When O_i near SiO2 on polar-face 4H-SiC (model 3) (5.6 Å into 4H-SiC from interface 1, Si face (0001) of 4H-SiC against SiO2, bonded to 1 C + 2 Si at charge +2 and to 4 Si at charge -2) is calculated with HSE (remark: one site in one model; one charge is only metastable; its depth differs with its charge; this method missed its lab check), the optical charge-transition level from charge +2 to +1, relative to the 4H-SiC VBM is 0.22 eV, the relaxation energy after the vertical transition from charge +2 to +1 is 0.47 eV and the mass-weighted displacement ΔQ between charge states +2 and +1 is 0.9 amu^½ Å.

We ran HSE on C at an interstitial site near the interface between (0001)-oriented 4H-SiC and its Al2O3 overlayer (1.7 Å into the 4H-SiC from interface 2, the C face, (000-1), of 4H-SiC against Al2O3, bonded to 2 C at charge +2, bonded to 2 C + 1 Si at charge -2) (remark: one site in one model; includes a wider rearrangement of the stack; the defect moves or rebonds away from this site; not converged with the cell's size; this method missed its lab check) and found that its optical charge-transition level from charge -1 to -2, relative to the 4H-SiC VBM is 3.34 eV, its relaxation energy after the vertical transition from charge -1 to -2 is 0.67 eV, its optical charge-transition level from charge -2 to -1, relative to the 4H-SiC VBM is 1.48 eV, its relaxation energy after the vertical transition from charge -2 to -1 is 1.19 eV and its mass-weighted displacement ΔQ between charge states -1 and -2 is 2.4 amu^½ Å.